Computed values

Calculations on the gas-phase dissociation [Cu(iPr-amd)]2 → Cu(iPr-amd) + Cu(iPr-amd) (iPr-amd: N,N'-diisopropylacetamidinato) with ωB97M-V//ωB97X-D3(BJ) (remark: not checked against measurements) yield a BDE at 0 K of 4.13 eV.
With ωB97M-V//ωB97X-D3(BJ), we obtain for the unimolecular gas-phase decomposition of Mo(CO)₄(N₂) to Mo(CO)₄ + N₂ (remark: not checked against measurements) a BDE at 0 K of 0.75 eV.
With PBE0-D3(BJ)//ωB97X-D3(BJ), we obtain for the gas-phase dissociation Ni(CO)3(py) → Ni(CO)3 + pyridine (py: pyridine) (remark: not checked against measurements) a BDE at 0 K of 0.72 eV.
Calculations on the gas-phase dissociation AuMe(C2H4) → AuMe + C2H4 with ωB97M-V//ωB97X-D3(BJ) (remark: not checked against measurements) yield a BDE at 0 K of 1.23 eV.
Calculations on the gas-phase dissociation TiCl2(OEt) → TiCl(OEt) + Cl with ωB97M-V//ωB97X-D3(BJ) (remark: not checked against measurements) yield a BDE at 0 K of 4.70 eV.
With ωB97M-V//ωB97X-D3(BJ), we obtain for the unimolecular gas-phase decomposition of In(CF₃)₂ to In(CF₃) + CF₃ (remark: not checked against measurements) a BDE at 0 K of 0.92 eV.
With r2SCAN-D4//ωB97X-D3(BJ), we obtain for the gas-phase dissociation Ga(EtCp)Me2 → Ga(EtCp)Me + CH3 (remark: not checked against measurements) a BDE at 0 K of 2.91 eV.
With r2SCAN-D4//ωB97X-D3(BJ), we obtain for the fragmentation of CuH into copper and hydrogen atoms in the vapor phase (remark: not checked against measurements) a BDE at 0 K of 2.80 eV.
Calculations on the gas-phase dissociation HNEtMe → NEtMe + H (parent molecule: ethylmethylamine) with ωB97M-V//ωB97X-D3(BJ) (remark: not checked against measurements) yield a BDE at 0 K of 3.91 eV.
Calculations on the gas-phase dissociation Mo(O)MeCl → MoOCl + CH3 with PBE0-D3(BJ)//ωB97X-D3(BJ) (remark: not checked against measurements) yield a BDE at 0 K of 2.76 eV.
With r2SCAN-D4//ωB97X-D3(BJ), we obtain for the gas-phase dissociation SiMe2Cl2 → SiMe2Cl + Cl (remark: not checked against measurements) a BDE at 0 K of 4.82 eV.
Calculations on Br atom loss from gaseous SiFClBr to form SiFCl with r2SCAN-D4//ωB97X-D3(BJ) (remark: not checked against measurements) yield a BDE at 0 K of 2.41 eV.
With PBE0-D3(BJ)//ωB97X-D3(BJ), we obtain for the gas-phase dissociation FeCp(SiH3)(CO) → FeCp(CO) + SiH3 (remark: not checked against measurements) a BDE at 0 K of 1.90 eV.
Calculations on the gas-phase dissociation Zn(OH)(acac) → Zn(acac) + OH (acac: acetylacetonato) with ωB97M-V//ωB97X-D3(BJ) (remark: not checked against measurements) yield a BDE at 0 K of 4.21 eV.
Calculations on F atom loss from gaseous PF₂Cl to form PFCl with ωB97M-V//ωB97X-D3(BJ) (remark: not checked against measurements) yield a BDE at 0 K of 5.35 eV.
With B2GP-PLYP-D3(BJ)//ωB97X-D3(BJ), we obtain for Br atom loss from gaseous BFBr₂ to form BFBr (remark: not checked against measurements) a BDE at 0 K of 4.24 eV.